formula & symmetry & theory & remark & density of states within about 0.4 eV of the Fermi level [states/eV per atom] & spin polarisation near the Fermi level [%] & largest spin moment on one atom [μB] \\
\hline
tetragonal NpFe$_{2}$Si$_{2}$ & I4/mmm & mBEEF & doubtful & 1.062 & 56.58 & 3.330 \\